{"formula": "surface reaction SiHN(CH3)2_ads → N(CH3)2_ads + SiH_ads over Mo(321)", "xc": "harmonic transition-state theory on optB88-vdW//rev-vdW-DF2", "remark": "the same calculation in rev-vdW-DF2 missed its lab check on barriers; further bonds break past the saddle", "log10 of the forward rate constant in s⁻¹ (200 °C)": 10.8, "log10 of the forward rate constant in s⁻¹ (300 °C)": 11.2, "log10 of the forward rate constant in s⁻¹ (400 °C)": 11.5, "log10 of the backward rate constant in s⁻¹ (300 °C, per site at unit coverages)": 3.7}
{"formula": "layered hexagonal (held flat) Al0.67Sc0.33N with B on 8.33% of the cation sites", "case": "clamped to the wurtzite phase's (0001) plane at -2% biaxial strain, one quasi-random Al28Sc16B4N48 cell", "xc": "HSE06 on r2SCAN+rVV10 geometries", "remark": "this method missed its lab check", "computed band gap (counting any defect levels) [eV]": 3.03}